Computed values

Task: estimate the PBEsol result for B6P5As (Cm) (remark: doubtful).
Answer: electron band mass 0.31 m_0

Task: estimate the PBEsol result for orthorhombic TiNiGe2Si2 (F222, #22).
Answer: calculated E_gap 0.0 eV

Q: What does LDA give for tetragonal CrN (I4/mmm, #139) (ε_biax = -2.4% in the (001) plane)?
A: The calculated E_gap is 0.0 eV.

Task: estimate the PBE+D3(BJ) result for rhombohedral PbSiAs2 (R3m, #160) ((0001)-plane biaxial strain: +1.5%, cell clamped out of plane).
Answer: calculated E_gap 0.0 eV

Q: What does PBEsol give for orthorhombic TiAl2N3 (Cmcm, #63)?
A: The average DOS within approximately ±0.4 eV of the Fermi level is 0.243 states/eV per atom.

Task: estimate the LDA result for WSTe (R3m).
Answer: volume 20 Å^3/atom

Task: estimate the rigid-ion Morse (force field) result for tetragonal LiCuO (I4/mmm, #139) (+2.25% [110]/[001] shear strain).
Answer: E_strained − E_unstrained -0.072 meV per atom and σ_shear -0.088 GPa

Q: What does PBEsol give for trigonal CsKBr2 (P-3m1, #164) (ε_biax = -0.75% in the (0001) plane)?
A: The a-axis length is 4.689 angstrom, the unit-cell edge length c is 8.443 angstrom, the mass per unit volume is 3.427 g/cc, the nearest-neighbor distance averaged over all atoms is 3.376 angstrom, the shortest K–neighbor distance in the first coordination shell is 3.315 angstrom and the longest K–X distance (X = first-shell neighbor) is 3.315 angstrom.